crystal & symmetry & system & functional & Voronoi atomic spin population ρ [electrons] \\
\hline
HfZrO4 & Pc & W on Hf's site next to interstitial H, polar orthorhombic phase, Hf and Zr in alternate (001) planes, charge -2, spin 1/2, about C1 symmetry, nucleus: W with 1 H at 1.71 Å, 6 O at 2.06 to 2.29 Å and 1 Zr at 2.91 Å, part of the defect and with the most spin & DD-PBE0 on HSE06 geometries & 0.776 \\
zinc-blende GaAs & F-43m & Ga on As's site next to O on As's site, charge 0, spin 1/2, about C1 symmetry, nucleus: Ga with 3 As at 2.44 to 2.49 Å and 1 Ga at 2.50 Å, 2.5 Å from the atom with the most spin & PBEsol on HSE06 geometries & 0.150 \\